crystal & case & theory & remark & standard Gibbs free energy change at 25 °C [kJ mol⁻¹] \\
\hline
the aqueous conversion of [B(HO2)(OH)3]⁻ (tetrahedral, singlet, ligand bound by 1 O, protonated at O) to [BO(HO2)(OH)]⁻ (trigonal planar, singlet, ligand bound by 1 O, protonated at O) & balanced by liquid water; ligand, in any protonation state: peroxide & ωB97M-V/SMD//B3LYP-D4 with no outer waters & not checked against measurements & 18.9 \\
aqueous conversion of [Co(HO2)(O2)(H2O)4] (octahedral, quintet, ligand bound by 2 O, protonated at O) to [Co(HO2)(O2)(H2O)3] (trigonal bipyramidal, quintet, ligand bound by 2 O, protonated at O) & balanced by liquid water; ligand, in any protonation state: peroxide & PBE0-D3(BJ)/SMD//B3LYP-D4 with no outer waters & not checked against measurements; a ligand is largely a radical, so the oxidation state is only formal & 7.7 \\
aqueous conversion of [Ti(HCO3)(OH)3(H2O)2] (distorted octahedral, singlet, ligand bound by 1 O, protonated at O) to [Ti(CO3)(OH)2(H2O)2] (octahedral, singlet, ligand bound by 2 O) & balanced by liquid water; ligand, in any protonation state: carbonate & ωB97M-V/SMD//B3LYP-D4 with no outer waters & not checked against measurements & -3.8 \\
aqueous conversion of [Hf(C6H5O2)(OH)(H2O)5]²⁺ (dodecahedral, singlet, ligand bound by 1 phenolic O and 1 phenolic OH, protonated at coordinated phenolic O) to [Hf(C6H4O2)(H2O)6]²⁺ (dodecahedral, singlet, ligand bound by 2 phenolic O) & balanced by liquid water; ligand, in any protonation state: catecholate & PBE0-D3(BJ)/SMD//B3LYP-D4 with no outer waters & not checked against measurements & -11.8 \\
aqueous conversion of [Fe(C4H3O6)(H2O)3] (octahedral, sextet, ligand bound by 1 alcohol O and 2 carboxyl O, protonated at alcohol O) to [Fe(C4H4O6)(OH)(H2O)4] (octahedral, sextet, ligand bound by 1 carboxyl O, protonated at alcohol O ×2) & balanced by liquid water; ligand, in any protonation state: L-tartrate & ωB97M-V/SMD//B3LYP-D4 with no outer waters & not checked against measurements & 30.3 \\
aqueous conversion of [Co(C2H7NO)2(H2O)2]²⁺ (octahedral, quartet, ligand bound by 2 alcohol OH and 2 amine N, protonated at coordinated alcohol O ×2) to [Co(C2H7NO)2(H2O)4]²⁺ (octahedral, quartet, ligand bound by 2 amine N, protonated at alcohol O ×2) & balanced by liquid water; ligand, in any protonation state: ethanolamine & PBE0-D3(BJ)/SMD//B3LYP-D4 with no outer waters & not checked against measurements & 40.9 \\
change from octahedral [ZnF$_2$(H$_2$O)$_4$] (S = 0) to trigonal bipyramidal [ZnF$_2$(H$_2$O)$_3$] (S = 0) in aqueous medium & balanced by liquid water & PBE0-D3(BJ)/SMD//B3LYP-D4 with no outer waters & not checked against measurements & -9.6 \\
aqueous conversion of [NbF4(OH)(H2O)] (distorted octahedral, singlet) to [NbF4(OH)(H2O)2] (pentagonal bipyramidal, singlet) & balanced by liquid water & r2SCAN-D4/SMD//B3LYP-D4 with no outer waters & not checked against measurements & 17.6 \\
the aqueous conversion of [Mg(NH2OH)(OH)(H2O)4]⁺ (octahedral, singlet, ligand bound by 1 amine N, protonated at O on N) to [Mg(NH2OH)(OH)(H2O)3]⁺ (trigonal bipyramidal, singlet, ligand bound by 1 O on N, protonated at amine N) & balanced by liquid water; ligand, in any protonation state: hydroxylamine & PBE0-D3(BJ)/SMD//B3LYP-D4 with no outer waters & not checked against measurements & 17.5 \\
aqueous conversion of [ScF(OH)(H2O)4]⁺ (octahedral, singlet) to [ScF(OH)(H2O)5]⁺ (pentagonal bipyramidal, singlet) & balanced by liquid water & r2SCAN-D4/SMD//B3LYP-D4 with no outer waters & not checked against measurements & 15.6 \\
the aqueous conversion of [TaOCl(OH)3(H2O)]⁻ (distorted octahedral, singlet) to [TaCl(OH)5]⁻ (octahedral, singlet) & balanced by liquid water & r2SCAN-D4/SMD//B3LYP-D4 with no outer waters & not checked against measurements & -2.0 \\
aqueous conversion of [Pb(CH2N5)(H2O)4]⁺ (roughly square pyramidal, singlet, ligand bound by 1 ring N) to [Pb(CH3N5)(OH)(H2O)]⁺ (trigonal pyramidal, singlet, ligand bound by 1 ring N, protonated at ring N) & balanced by liquid water; ligand, in any protonation state: 5-aminotetrazolate & ωB97M-V/SMD//B3LYP-D4 with no outer waters & not checked against measurements & 4.6 \\
aqueous conversion of [Co(SO3)(H2O)5] (octahedral, quartet, ligand bound by 1 O) to [Co(SO3)(H2O)4] (octahedral, quartet, ligand bound by 2 O) & balanced by liquid water; ligand, in any protonation state: sulfite & LC-ωPBE-D3(BJ)/SMD//B3LYP-D4 with no outer waters & not checked against measurements & -1.0 \\
aqueous conversion of [NbO(O2)2(OH)]²⁻ (roughly pentagonal pyramidal, singlet, ligand bound by 4 O) to [Nb(O2)2(OH)3]²⁻ (pentagonal bipyramidal, singlet, ligand bound by 4 O) & balanced by liquid water; ligand, in any protonation state: peroxide & LC-ωPBE-D3(BJ)/SMD//B3LYP-D4 with no outer waters & not checked against measurements & 26.6 \\
the aqueous conversion of [Cd(NH2OH)(H2O)5]²⁺ (octahedral, singlet, ligand bound by 1 amine N, protonated at O on N) to [Cd(NH2OH)(H2O)4]²⁺ (trigonal bipyramidal, singlet, ligand bound by 1 amine N, protonated at O on N) & balanced by liquid water; ligand, in any protonation state: hydroxylamine & r2SCAN-D4/SMD//B3LYP-D4 with no outer waters & not checked against measurements & 15.2 \\
aqueous conversion of [Sn(C5H7O2)(H2O)2]⁺ (distorted seesaw, singlet, ligand bound by 2 carbonyl O) to [Sn(C5H7O2)(H2O)]⁺ (trigonal pyramidal, singlet, ligand bound by 2 carbonyl O) & balanced by liquid water; ligand, in any protonation state: acetylacetonate & r2SCAN-D4/SMD//B3LYP-D4 with no outer waters & not checked against measurements & 6.3 \\
aqueous conversion of [Fe(C6H5O7)(OH)(H2O)2]⁻ (octahedral, sextet, ligand bound by 1 alcohol O and 2 carboxyl O, protonated at carboxyl O) to [Fe(C6H5O7)(OH)(H2O)]⁻ (trigonal bipyramidal, sextet, ligand bound by 1 alcohol O and 2 carboxyl O, protonated at carboxyl O) & balanced by liquid water; ligand, in any protonation state: citrate & ωB97M-V/SMD//B3LYP-D4 with no outer waters & not checked against measurements & 8.9 \\
the aqueous conversion of [HfF2(H2O)6]²⁺ (dodecahedral, singlet) to [HfF2(H2O)5]²⁺ (capped trigonal prismatic, singlet) & balanced by liquid water & PBE0-D3(BJ)/SMD//B3LYP-D4 with no outer waters & not checked against measurements & -1.0 \\
the aqueous conversion of [Sn(OH)(H2O)3]⁺ (distorted seesaw, singlet) to [Sn(OH)(H2O)4]⁺ (square pyramidal, singlet) & balanced by liquid water & PBE0-D3(BJ)/SMD//B3LYP-D4 with no outer waters & not checked against measurements & 10.7 \\
the aqueous conversion of [Ce(C2H3O2)(H2O)7]²⁺ (tricapped trigonal prismatic, doublet, ligand bound by 2 carboxyl O) to [Ce(C2H3O2)(H2O)7]²⁺ (dodecahedral, doublet, ligand bound by 1 carboxyl O) & ligand, in any protonation state: acetate & ωB97M-V/SMD//B3LYP-D4 with no outer waters & not checked against measurements & 3.1 \\
aqueous conversion of [Ce(OH)2(H2O)5]⁺ (distorted capped trigonal prismatic, doublet) to [Ce(OH)2(H2O)4]⁺ (octahedral, doublet) & balanced by liquid water & r2SCAN-D4/SMD//B3LYP-D4 with no outer waters & not checked against measurements; Ce's f orbital was held fixed, which can move it by several kJ/mol & -0.7 \\
aqueous conversion of [HfCl(OH)2(H2O)4]⁺ (pentagonal bipyramidal, singlet) to [HfCl(OH)2(H2O)3]⁺ (octahedral, singlet) & balanced by liquid water & PBE0-D3(BJ)/SMD//B3LYP-D4 with no outer waters & not checked against measurements & -16.1 \\
the aqueous conversion of [YF(H2O)7]²⁺ (dodecahedral, singlet) to [YF(H2O)8]²⁺ (capped square antiprismatic, singlet) & balanced by liquid water & LC-ωPBE-D3(BJ)/SMD//B3LYP-D4 with no outer waters & not checked against measurements & 20.2 \\
aqueous conversion of [La(HO2)(H2O)7]²⁺ (distorted capped square antiprismatic, singlet, ligand bound by 1 O and 1 OH, protonated at coordinated O) to [La(HO2)(H2O)6]²⁺ (dodecahedral, singlet, ligand bound by 1 O and 1 OH, protonated at coordinated O) & balanced by liquid water; ligand, in any protonation state: peroxide & LC-ωPBE-D3(BJ)/SMD//B3LYP-D4 with no outer waters & not checked against measurements & -4.2 \\
aqueous conversion of [BiF(OH)(H2O)3]⁺ (distorted square pyramidal, singlet) to [BiF(OH)(H2O)4]⁺ (pentagonal pyramidal, singlet) & balanced by liquid water & PBE0-D3(BJ)/SMD//B3LYP-D4 with no outer waters & not checked against measurements & 7.2 \\
aqueous conversion of [Fe(C2H7NO)(H2O)4]²⁺ (octahedral, quintet, ligand bound by 1 alcohol OH and 1 amine N, protonated at coordinated alcohol O) to [Fe(C2H7NO)(H2O)5]²⁺ (octahedral, quintet, ligand bound by 1 amine N, protonated at alcohol O) & balanced by liquid water; ligand, in any protonation state: ethanolamine & LC-ωPBE-D3(BJ)/SMD//B3LYP-D4 with no outer waters & not checked against measurements & 19.0 \\
aqueous conversion of [Mn(C2O4)(H2O)4] (octahedral, sextet, ligand bound by 2 carboxyl O) to [Mn(C2O4)(H2O)3] (trigonal bipyramidal, sextet, ligand bound by 2 carboxyl O) & balanced by liquid water; ligand, in any protonation state: oxalate & PBE0-D3(BJ)/SMD//B3LYP-D4 with no outer waters & not checked against measurements & 8.5 \\
aqueous conversion of [Cu(C2H4NO2)2]⁻ (distorted T-shaped, singlet, ligand bound by 2 amine N and 1 carboxyl O) to [Cu(C2H4NO2)2]⁻ (seesaw, singlet, ligand bound by 2 amine N and 2 carboxyl O) & ligand, in any protonation state: glycinate & PBE0-D3(BJ)/SMD//B3LYP-D4 with no outer waters & not checked against measurements & -1.4 \\
aqueous conversion of [Ti(C4H3O6)(OH)3(H2O)]²⁻ (octahedral, singlet, ligand bound by 1 alcohol O and 1 carboxyl O, protonated at alcohol O) to [Ti(C4H3O6)(OH)3]²⁻ (octahedral, singlet, ligand bound by 1 alcohol O and 2 carboxyl O, protonated at alcohol O) & balanced by liquid water; ligand, in any protonation state: L-tartrate & ωB97M-V/SMD//B3LYP-D4 with 12 explicit outer waters and a learned potential's vibrations & not checked against measurements; unsure by about 10 kJ/mol & 6.0 \\
the aqueous conversion of [In(OH)3(H2O)3] (octahedral, singlet) to [In(OH)3(H2O)2] (trigonal bipyramidal, singlet) & balanced by liquid water & LC-ωPBE-D3(BJ)/SMD//B3LYP-D4 with no outer waters & not checked against measurements & -9.5 \\
the aqueous conversion of [In(CH4N2S)(H2O)5]³⁺ (octahedral, singlet, ligand bound by 1 S) to [In(CH4N2S)(H2O)6]³⁺ (pentagonal bipyramidal, singlet, ligand bound by 1 S) & balanced by liquid water; ligand, in any protonation state: thiourea & LC-ωPBE-D3(BJ)/SMD//B3LYP-D4 with no outer waters & not checked against measurements & 28.4 \\
the aqueous conversion of [Co(HO2)3(H2O)3]⁻ (octahedral, quartet, ligand bound by 3 O, protonated at O ×3) to [Co(HO2)3(H2O)]⁻ (tetrahedral, quartet, ligand bound by 3 O, protonated at O ×3) & balanced by liquid water; ligand, in any protonation state: peroxide & ωB97M-V/SMD//B3LYP-D4 with no outer waters & not checked against measurements & -8.4 \\